Simulation summary

Formula, Symmetry, Case, Theory, Remark, Result, experimental value
CaHgO2, "R-3m, rhombohedral", "(11-20) surface plane, 3.6 Å slab", DFT-LDA, -, calculated band-gap energy 3.0 eV, -
Rb3RhClF5, Cm, -, HSE06 hybrid DFT, -, D_calc 3.225 g/cm^3; mean nearest-neighbour distance 2.252 Å; unit cell dimension a 11.30 Å; b 6.433 Å; unit cell dimension c 7.046 Å; conventional unit cell angle β 100.0 deg, -
MgCd3Zn2S6, -, "(10-10) slab, thickness ≈ 12 Å, indexed as {11-20} in the underlying hexagonal cell, Se substituted for the outermost S", TM, -, IP 6.1 eV, -
Co2Ag3Cu, "P3m1, trigonal", "(11-20) surface plane, 8.1 Å slab", HSE06 hybrid DFT, -, calculated band-gap energy 0.0 eV, -
FePdSb4, "P2_1/c, monoclinic", "(001) surface plane, 12.8 Å slab", DFT (PBEsol), -, surface formation energy 0.5 J/m², -
YIr2GaSi, "P4/nmm, tetragonal", -, PET-OMat-S (machine-learned potential), -, E_form -1.0 eV per atom, -
YGaO3, "C2/c, monoclinic", "neutral point defect V_O (site 1 of 3), 40-atom supercell, elemental reference states", r2SCAN meta-GGA, -, ΔEf 5.3 eV, -
La4SnSbSe2, "P2/m, monoclinic", "neutral point defect Sb_Se (site 1 of 2), 32-atom supercell, elemental reference states", DFT (PBEsol), -, ΔEf 1.7 eV, -
NiBiSe, -, "(001) slab, roughly 9 Å in thickness, outermost Bi sites occupied by In", DFT-LDA, -, E_vac − EF 4.4 eV, -
CoPdCuSn, "P3m1, trigonal", -, MACE-MPA-0 (machine-learned potential), -, E_form 0.2 eV per atom, -
MoPt6Ni5, Cmmm, -, HSEsol, -, DOS near EF (about ±0.4 eV) 0.430 states/eV per atom; DOS spin polarization near EF -15.05 %; max. atomic spin moment ms 1.051 μ_B, -
keatite (silicon dioxide), "P4_32_12, tetragonal", "point defect P_Si (site 1 of 2), 1/12 substitution", DFT (PBEsol), -, ΔE_sub 5.6 eV, -
NbVO5, "C2, monoclinic", -, DFT (PBEsol), -, unit cell dimension a 9.599 Å; b 5.541 Å; unit cell dimension c 9.228 Å, -
MgCu6Al, "P-6m2, hexagonal", "neutral point defect V_Cu (site 2 of 2), 24 atoms per supercell", HSE06 hybrid DFT, -, DOS near EF (about ±0.4 eV) 0.206 states/eV per atom, -
Nb6VPd, "I4/mmm, tetragonal", "point defect Pt_Pd, 1/4 substitution", r2SCAN meta-GGA, -, DOS near EF (about ±0.4 eV) 0.973 states/eV per atom, -
ordered GaTe0.5S0.5, "C2/m, monoclinic", -, PET-OMAD-S+D3(BJ) (machine-learned potential), -, mean atomic volume 25 Å^3/atom, -
TiAg, -, "(101) film, about 14 Å thick, with Cu for the outermost Ag", HSE06 hybrid DFT, -, DOS near EF (about ±0.2 eV) 0.418 states/eV per atom, -
Co2NiAl, "P4/mmm, tetragonal", "point defect Sn_Al, 1/8 substitution", r2SCAN meta-GGA, -, ΔE_sub 1.6 eV, -
HfMn4P2, P42/mnm, -, PBEsol+DMFT, -, long-time d-shell moment in the paramagnet (maximum over sites) 0.459 μ_B; maximum instantaneous local moment of a d shell 1.997 μ_B; mass enhancement m*/m 1.552, -
Ag2P2O7, "C2/m, monoclinic", "neutral point defect V_O (site 2 of 3), 33 atoms per supercell", r2SCAN meta-GGA, -, DOS near EF (about ±0.4 eV) 0.290 states/eV per atom, -
Sr2Pd4Zn3In, "P-4m2, tetragonal", "neutral point defect V_Sr, 30-atom supercell, elemental reference states", r2SCAN meta-GGA, -, ΔEf 3.4 eV, -
C49 zirconium disilicide, -, "(100) surface plane, 5.5 Å slab", HSE06 hybrid DFT, -, E_vac − EF 4.4 eV, ZrSi2 (Cmcm): work function 3.8 eV (298 K)
ordered W0.75Mo0.25Se1.5Te0.5, "Imm2, orthorhombic", "neutral point defect Mo_Te, 24 atoms per supercell", r2SCAN+rVV10, -, total spin magnetic moment of the cell 2 μ_B; max. atomic spin moment ms 1.640 μ_B, -
Mg2YAg, "F-43m, cubic", "(110) surface plane, 9.9 Å slab", r2SCAN+D3(BJ)+SOC, -, E_vac − EF 3.5 eV, -
Sc4AsTe3, "I4/mmm, tetragonal", "(100) surface plane, 8.5 Å slab", DFT-LDA, doubtful, DOS near EF (about ±0.2 eV) 0.638 states/eV per atom, -
CuAgGa4As2Te4, "C222, orthorhombic", -, r2SCAN meta-GGA, -, E_form -0.3 eV per atom, -
CoCu4Al5, "C2/m, monoclinic", "(010) surface plane, 4.0 Å slab", r2SCAN meta-GGA, -, surface formation energy 1.5 J/m², -
Pd2Au5Zn, "Pbam, orthorhombic", "point defect Ni_Au (site 3 of 3), 1/20 substitution", r2SCAN meta-GGA, -, unit cell dimension a 5.712 Å; b 11.44 Å; unit cell dimension c 3.958 Å; avg. dopant–NN distance (12 neighbors) 2.792 Å; volume change per atom -1.312 %, -
LaRuIrP2, "P4/nmm, tetragonal", "(100) surface plane, 8.4 Å slab", HSE06 hybrid DFT, -, E_vac − EF 3.8 eV, -
TiIrSi, "Pnma, orthorhombic", -, r2SCAN meta-GGA, -, E_form -1.1 eV per atom, -
Ti2ZnGe3, "Amm2, orthorhombic", "(010) surface plane, 7.3 Å slab", SG4, "doubtful: the cells may differ in a second way, such as a distortion that only some of them made, so their differences needn't come from the stated change", E_vac − EF 3.8 eV, -
Al5NAs3Sb, "Cm, monoclinic", -, r2SCAN meta-GGA, -, mean atomic volume 21 Å^3/atom, -